Within r2SCAN+U, CrGaMoO6 [P42nm, no. 102] is found to have a shear modulus of 107 GPa, a Young's modulus of 276 GPa, a Poisson ratio of 0.29, a density of 5.60 g/cm³, a hydrostatic bulk modulus of 221 GPa and a universal anisotropy index of 1.6. Within r2SCAN+rVV10, Br6InLiTh [P-31c, no. 163] is found to have a shear modulus of 5.7 GPa, a Young's modulus of 15.3 GPa, a Poisson ratio of 0.34, a density of 4.47 g/cm³, a hydrostatic bulk modulus of 15.3 GPa and a universal anisotropy index of 2.4. La2PdPt2 [Immm] was studied in DFT-r2SCAN, where its shear modulus equals 27.0 GPa, its Young's modulus equals 74.3 GPa, its Poisson ratio equals 0.37, its density equals 11.1 g/cm³, its hydrostatic bulk modulus equals 98.1 GPa and its universal anisotropy index equals 0.32. Within r2SCAN+rVV10, SrBiSe3 [C2/m] is found to have a shear modulus of 12.3 GPa, a Young's modulus of 32.8 GPa, a Poisson ratio of 0.34, a density of 5.53 g/cm³, a hydrostatic bulk modulus of 31.6 GPa and a universal anisotropy index of 2.1.